kesterite Cu₂ZnGeS₄, Pd at the Cu position (site 1 of 2), 1 out of 8 / SevenNet-0 (machine-learned potential) / substitution energy E_sub 0.46 eV
HfSn₂Se₆, Ta at the Hf position in a sheet, 1 out of 4 / DFT (r2SCAN) (remark: doubtful) / substitution energy E_sub 1.58 eV
Pt₃CuAl₂ (P4/mmm), Zn at the Cu position, 1 out of 4 / DFT (r2SCAN) / substitution energy E_sub -0.62 eV
ScO₂ (C2/m), Lu at the Sc position, 1 out of 8 / mBEEF (remark: doubtful: it includes the strain energy of another functional's geometry) / substitution energy E_sub 0.02 eV
2H-MoTe2 (P63/mmc), P substituting for Mo, 1 in 8 / PET-OMat-S (machine-learned potential) (remark: doubtful: it includes the strain energy of another functional's geometry) / substitution energy E_sub 2.50 eV
delafossite CuAlO₂ (R3̄m), Zn at the Al position, 1 out of 7 / PET-OMat-S (machine-learned potential) / substitution energy E_sub 4.37 eV
SrFeGa₄ (Pmma), Ge at the Ga position (4-fold site), 1 out of 16 / DFT (PBEsol) (remark: doubtful: a label or description may not fit the structure that was computed) / substitution energy E_sub -0.09 eV
stannite Cu₂CdSiTe₄, Pt at the Cd position, 1 out of 4 / r2SCAN+rVV10 (remark: doubtful: it includes the strain energy of another functional's geometry) / substitution energy E_sub 1.32 eV
Rb₂CuCl₂Br₂ (P2₁/c), Ga at the Cu position, 1 out of 4 / DFT (r2SCAN) (remark: doubtful: it includes the strain energy of another functional's geometry) / substitution energy E_sub -2.62 eV
stannite-type Cu₂ZnGeSe₄, Mn at the Zn position, 1 out of 4 / DFT (PBEsol) / substitution energy E_sub 0.76 eV
Hf₄S₃Se₅ (P3m1), Te at the Se position (site 4 of 5), 1 out of 20 / r2SCAN+D3(BJ) / substitution energy E_sub 0.99 eV
Ti₂As (P31m), Hf at the Ti position (11-fold site), 1 out of 18 / r2SCAN+D3(BJ)+SOC (remark: doubtful: it includes the strain energy of another functional's geometry) / substitution energy E_sub -0.02 eV
delafossite PdCoO2 (R-3m), Ca substituting for Pd, 1 in 7 / r2SCAN+SOC / substitution energy E_sub -2.77 eV
Pb₃O₄ (P4₂/mbc), Cd at the Pb position (6-fold site), 1 out of 12 / r2SCAN+rVV10 / substitution energy E_sub 2.07 eV
CdZn₂Se₃ (Cc), P at the Se position (site 3 of 3), 1 out of 18 / DFT-LDA (remark: doubtful: it includes the strain energy of another functional's geometry) / substitution energy E_sub 1.95 eV
Ni₂Si (Pnma), Cu at the Ni position (site 1 of 2), 1 out of 16 / MACE-MPA-0 (machine-learned potential) / substitution energy E_sub 0.77 eV